At the r2SCAN meta-GGA level, Ga₂Ti₄GeC (P3̄m1) ((1+1) SL) shows a density of 5.718 g/cm³, a mean distance to the nearest neighbour of 2.511 Å, a lattice constant a of 3.016 Å, a lattice constant c of 15.32 Å, a mean distance from C to its 6 nearest neighbours of 2.096 Å and a mean distance from Ge to its 6 nearest neighbours of 2.756 Å.